Computed values

Q: What does GGA-PBE give for Sn2SiGeO8 (#6)?
A: The effective mass of electrons is 0.22 mₑ.

Task: estimate the GGA-PBEsol result for TlInHf2O6 (Amm2).
Answer: effective mass of electrons 0.72 mₑ

Q: What does GGA-PBEsol give for YNbO4 (P2/c)?
A: The effective mass of electrons is 1.79 mₑ.

Task: estimate the LDA (VWN) result for an isolated sheet of indium monotelluride (InTe) (#187) (layer count 2).
Answer: effective mass of electrons 0.11 mₑ

Task: estimate the SCAN result for TiGe2SiO8 (#59).
Answer: effective mass of electrons 1.12 mₑ

Q: What does GGA-PBE give for Bi2ZnS4 (#122) (remark: doubtful)?
A: The effective mass of electrons is 0.39 mₑ.

Q: What does r²SCAN give for K2AlInTe4 (#121)?
A: The effective mass of electrons is 0.32 mₑ.

Q: What does DFT-LDA give for a sheet of InSe (R3m) (1 layer)?
A: The effective mass of electrons is 0.17 mₑ.

Q: What does GGA-PBEsol give for Li4Zn4AsP3 (P-43m)?
A: The effective mass of electrons is 0.29 mₑ.

Task: estimate the GGA-PBE result for Na3SbSe2S2 (#42).
Answer: effective mass of electrons 0.76 mₑ

Q: What does GGA-PBE give for InGa2Al2P5 (Cm)?
A: The effective mass of electrons is 0.38 mₑ.

Task: estimate the GGA-PBE result for Al5PAs4 (Imm2) (remark: doubtful).
Answer: effective mass of electrons 0.33 mₑ